DFT results

Task: estimate the r2SCAN result for TlHF2 (space group R-3m) (+1% uniaxial strain along [0001], other dimensions held).
Answer: strain energy E<sub>s</sub> 0.221 meV/atom and uniaxial stress σ (positive in tension) 0.352 GPa